compound; case; theory; remark; Arrhenius activation energy of the reaction from the adsorbed state (250 °C) [eV]; log10 of the rate constant of the reaction from the adsorbed state in s⁻¹ (250 °C); log10 of the reverse rate constant in s⁻¹ (250 °C); log10 of the reaction probability per collision (250 °C)
O-MoH(C₅H₅)₂*-modified a-SiO₂ (4.1 OH per square nanometre), the chemisorbed product of O-H* + MoCp2H2 → O-MoH(C₅H₅)₂* + H₂; reaction MoH(C5H5)2* + H2 → MoH2(C5H5)2* + H* (with that H on an atom that held the fragment, and then MoC10H12 leaves to the gas), A = 1.45 nm², P = 10 Pa; transition-state theory on rev-vdW-DF2//r2SCAN+rVV10; "not checked against measurements; an approximate top, which may be no true saddle; one patch of a glass that a learned potential made; the precursor's own reaction is doubtful; the slab has a lower form"; 1.21; 0.0; 2.1; -12.7